First-principles data

Compound; Symmetry; Functional; Assured Nv*K* for electrons (HSE06); Assured DOS mass md* for electrons from HSE06 [m₀]; Minimum vertical separation between the two lowest conduction bands near the CBM (HSE06, up to 5 eV) [eV]; Average effective mass of the heavier carrier (HSE06) [m₀]
trigonal Cd2MgP2; P-3m1; HSE06; 6.5; 0.77; 0.90; 0.51
orthorhombic InZnLiAsP; Pmm2; HSE06; 0.9; 0.09; 0.61; 0.30
NaSbSe2; R-3m; HSE06; 1.4; 0.26; 1.14; 0.82
rhombohedral thallium(I) oxide (Tl2O); R-3m; HSE06; 6.2; 0.65; 0.40; 0.28